With r²SCAN, we obtain for Cu₆MoTi [P4/mmm] a ΔHf of 0.21 eV per atom.

Calculations on Ag₂B [P3̄m1] with r²SCAN yield a theoretical bandgap of 0.00 eV.

Calculations on chalcopyrite CuBSe₂ with PET-OMAD-S (machine-learned potential) yield a B0 of 96 GPa.

Calculations on GaBa₂O₃Cl [P4/nmm] with r²SCAN yield a ΔHf of -2.66 eV per atom.

With r²SCAN, we obtain for InSrP [P3m1] a hole conductivity effective mass (directional harmonic mean) of 0.228 m₀.

Calculations on ZnY₂Sb₄ [P4̄m2] with HSE yield a ΔHf of -0.80 eV per atom.

Calculations on V6Ge2P [P-62m] with r2SCAN-L yield a N(E) within ~0.2 eV of EF of 1.047 states/eV per atom.

Calculations on Al₄Cu₂Rh [Cmmm] with PET-OMAD-S (machine-learned potential) yield a volume per atom of 14.2 Å^3/atom.

Calculations on WC [Fm-3m] (on the lattice of TiC) with r2SCAN+SOC yield a N(E) within ~0.2 eV of EF of 0.501 states/eV per atom.

With WC, we obtain for Ti₂TaHfN₄ [I4/mmm] a N(E) within ~0.2 eV of EF of 0.422 states/eV per atom.

With optB88-vdW, we obtain for D019 Ir₃W (remark: doubtful: it includes the strain energy of another functional's geometry) a ΔHf of -0.35 eV per atom.

With DFT-LDA, we obtain for Pd₃ScMg₂ [P4/mmm] (uniaxial strain ε = -1.5% along [110]) a theoretical bandgap of 0.00 eV.